Calculated properties

Compound  Symmetry  Case  Theory  Remark  Substitution energy [eV]
Sn2Si3GeN8  Pm  Sb(Sn) defect (site 1 of 2), substitution level 1/4  DFT-r2SCAN  -  1.7
tantalum carbide  P63mc  P(Ta) defect (site 2 of 2), substitution level 1/16  LAK  doubtful: it includes the strain energy of another functional's geometry  1.3
TiMoAl6  C2/m  Zn substituting for Al (next to 8 Al, 3 Mo and 1 Ti), 1 in 18  DFT-PBEsol  -  0.2
MgCo3O4  P2/m  Fe(Co) defect (site 1 of 2), substitution level 1/12  DFT-PBEsol  -  -0.6
zincblende zinc oxide  -  In(Zn) defect, substitution level 1/16  PBE+D3  doubtful: it includes the strain energy of another functional's geometry  0.4
MoSiC2  P-4m2  In substituting for Mo, 1 in 8  MACE-MPA-0 (machine-learned potential)  -  0.8
titanium orthosilicate  P321  B(Si) defect, substitution level 1/6  MACE-MPA-0 (machine-learned potential)  -  3.7
Pb5Sn2S4Se3  C2  As(S) defect (site 1 of 4), substitution level 1/8  DFT-PBEsol  -  1.2
InGaN2  Cm  Sn(Ga) defect (site 2 of 3), substitution level 1/9  r2SCAN+D3(BJ)-ATM  -  1.9
MgCdSSe  P3m1  In(Cd) defect, substitution level 1/9  DFT-PBEsol  -  0.9
SnGeSi2O8  Immm  Ga(Sn) defect, substitution level 1/4  DFT-PBEsol  -  0.3
lithium metagermanate  Cmc21  Si(Ge) defect, substitution level 1/6  PBE+D3(BJ)  doubtful: it includes the strain energy of another functional's geometry  -3.4